DFT results

[a learned potential, in random cells that it relaxed and DFT didn't] La3SbSe3 [R3c, No. 161], pair: Sb Se: MLFF-predicted energy of ordering for MLFF-relaxed structures not relaxed in DFT = 4 meV/atom
[a learned potential, in random cells that it relaxed and DFT didn't] tetragonal MnV2O4 [I41/a, No. 88], pair: Mn V: MLFF-predicted energy of ordering for MLFF-relaxed structures not relaxed in DFT = 89 meV/atom
[a learned potential, in random cells that it relaxed and DFT didn't] Lu6Co6Ni16Al [Fm-3m], pair: Co Ni: MLFF-predicted energy of ordering for MLFF-relaxed structures not relaxed in DFT = 2 meV/atom
[a learned potential, in random cells that it relaxed and DFT didn't] NaFeIr2O8 [P2/c, No. 13], pair: Fe Na: MLFF-predicted energy of ordering for MLFF-relaxed structures not relaxed in DFT = 31 meV/atom
[a learned potential, in random cells that it relaxed and DFT didn't] Ni8FeS8 [Fm-3m, No. 225], pair: Fe Ni: MLFF-predicted energy of ordering for MLFF-relaxed structures not relaxed in DFT = 7 meV/atom
[a learned potential, in random cells that it relaxed and DFT didn't] MnNi2Be2 [P4/mmm, No. 123], pair: Mn Ni: MLFF-predicted energy of ordering for MLFF-relaxed structures not relaxed in DFT = 31 meV/atom
[a learned potential, in random cells that it relaxed and DFT didn't] Li2CoInO4 [C2/m], pair: In Li: MLFF-predicted energy of ordering for MLFF-relaxed structures not relaxed in DFT = 78 meV/atom
[a learned potential, in random cells that it relaxed and DFT didn't] Tl2Pb2Te3 [I-4, No. 82], pair: Pb Tl: MLFF-predicted energy of ordering for MLFF-relaxed structures not relaxed in DFT = 8 meV/atom